Simulation summary

Ru(0001)-(2×2) with 0.25 ML of O in hcp sites, surface Ru atom (bonded to H, O and 9 Ru; 1.1 Å below the adsorbate-free surface's top heavy atom) beside the adsorbed product of the step RuCp2 → C10H9Ru* + H* (RuCp2 dissociates at a C-H bond of a ring), adsorbed at a surface density of 0.99 × 10¹⁴ per cm² / r2SCAN+rVV10 (remark: the product may have lower forms) / d_Ru-H: 1.94 Å / d_Ru-O: 2.01 Å / length of the shortest ruthenium–ruthenium bond: 2.58 Å / maximum Ru–Ru bond length: 2.81 Å